First-principles data

Task: estimate the r²SCAN result for the scandium gallium oxide Sc$_2$GaO$_4$ (space group C2/m, monoclinic).
Answer: density 4.20 g/cm³, energy above competing phases 74 meV/atom and cohesive energy 6.37 eV/atom

Task: estimate the r²SCAN result for the indium silicide InSi$_6$ (space group P$\bar{3}$m1, trigonal).
Answer: density 3.15 g/cm³, energy above competing phases 10 meV/atom, cohesive energy 4.33 eV/atom and states at Fermi level 0.08 per eV per atom

Q: What does r²SCAN give for Cd$_2$O$_7$Sb$_2$ (space group P2$_1$, monoclinic)?
A: The density is 6.96 g/cm³, the energy above competing phases is 119 meV/atom and the cohesive energy is 3.86 eV/atom.

Task: estimate the r²SCAN result for the thallium palladium titanium oxide TlPd$_2$TiO$_5$ (space group P2$_1$/c, monoclinic).
Answer: density 7.86 g/cm³, energy above competing phases 94 meV/atom, cohesive energy 4.75 eV/atom and states at Fermi level 0.13 per eV per atom

Q: What does r2SCAN+rVV10 give for the vanadium antimonide V$_3$Sb$_2$ (space group Pna2$_1$, orthorhombic)?
A: The density is 7.21 g/cm³, the cohesive energy is 4.32 eV/atom and the states at Fermi level is 0.378 per eV per atom.
As measured, V3Sb2 (Fe3Sn2 type, R-3m) has a density of 7.27 g/cm³ (X-ray density, X-ray diffraction).

Q: What does r2SCAN+rVV10 give for AsCuFeI (space group P2$_1$/c, monoclinic)?
A: The density is 6.41 g/cm³, the energy above competing phases is 88 meV/atom and the cohesive energy is 3.50 eV/atom.

Task: estimate the r²SCAN result for the scandium sulfide Sc$_2$S$_3$ (space group R$\bar{3}$c, rhombohedral).
Answer: density 2.92 g/cm³, energy above competing phases 36 meV/atom and cohesive energy 5.53 eV/atom
In experiments on Sc2S3 (Fddd), the cohesive energy is 5.71 eV per atom (heats of formation). In experiments on Sc2S3 (orthorhombic, Fddd), the density is 2.91 g/cm³ (298 K).

Task: estimate the r2SCAN+U result for Ba2VO4 (space group I4/mmm).
Answer: density 6.10 g/cm³ and energy above competing phases 21 meV/atom